Computed values

According to transition-state theory on optB88-vdW//r2SCAN+rVV10 (no better than guessing on published processes), the initial uptake of dicarbonyl(cyclopentadienyl)(ethyl)ruthenium with no inhibitor on Si(100)-(2×1) surface with two H per dimer (one on each atom) versus an amorphous SiO$_2$ surface with 4.1 OH sites per nm² (at 10 Pa precursor) (remark: r2SCAN+rVV10 missed its lab check on sticking probabilities; first steps on ideal surfaces, not a film's selectivity; one patch of a glass that a learned potential made; the slab has a lower form; this approach missed its lab check on selectivity; uptake on SiO2 is rough) has a log10 of the ratio of the uptake rate on H-terminated Si to that on SiO$_2$ at 150 °C of -15.1, a log10 of the ratio of the uptake rate on H-terminated Si to that on SiO$_2$ at 250 °C of -12.0 and a log10 of the ratio of the uptake rate on H-terminated Si to that on SiO$_2$ at 350 °C of -10.0.